First-principles data

c-elemental silicon, H_i center, charge 0, spin 1/2, about D3d symmetry, nucleus: Si with 4 Si at 2.35 to 2.36 Å, 4.15 Å from the atom with the most spin, mean of 6 alike by PBEsol on HSE06 geometries (remark: this charge is never the stable one; probably depends on the cell's size; the isotropic part lacks core polarization) → ²⁹Si isotropic hyperfine coupling constant -6.65 MHz, anisotropic HF interaction constant b for ²⁹Si (defined by A∥ = a + 2b) -0.07 MHz